First-principles data

Zn-Al compound Zn3Al5 (P2/m) by r²SCAN => mean distance d_avg of the 12 nearest atoms from the Zn site 2.795 Å
Pt-Ni-Zn compound Pt2NiZn (C2/m) by DFT-LDA => mean distance d_avg of the 12 nearest atoms from the Zn site 2.663 Å